Ba2 Hf1 S4 (I4/mmm) was studied in hybrid DFT (HSE06), where its theoretical band gap equals 1.63 eV.
As1 Li1 Si1 Zr1 (P4/nmm) was studied in DFT (r2SCAN), where its density equals 5.00 g/cm³, its cohesive energy equals 4.59 eV/atom and its states at Fermi level equals 0.163 per eV per atom.
Co2 Ge1 Ni1 Ta2 (Cmcm) was studied in DFT (r2SCAN), where its theoretical band gap equals 0.00 eV.
Within DFT (r2SCAN), Cd1 In2 Pt3 (P6/mmm) is found to have a formation energy of -0.53 eV/atom.